Compound	Space group	Functional	Result
BaLa2Se4	I-42d	the study of doping limits (r2SCAN, against HSE06's band edges)	p-type doping limit above the valence-band top 1.21 eV; n-type doping limit below the conduction-band bottom 0.11 eV; higher doping limit 1.21 eV
Cu3TaTe2Se2	Cmm2	r2SCAN+D4	calculated band gap 1.34 eV